{"formula": "rhombohedral intermetallic Y2MgCo5Ni4", "sg": "R3m", "xc": "r2SCAN", "formation energy [eV/atom]": -0.18}
{"formula": "monoclinic titanium niobium carbide (Ti2Nb3C)", "sg": "P21/m", "case": "no spin", "xc": "r2SCAN", "formation energy [eV/atom]": -0.35}
{"formula": "orthorhombic ZnRh2SiS6", "sg": "Imma", "xc": "r2SCAN", "formation energy [eV/atom]": -0.74}
{"formula": "tetragonal intermetallic Rh2MnAl", "sg": "P4/mmm", "xc": "r2SCAN", "formation energy [eV/atom]": -0.83}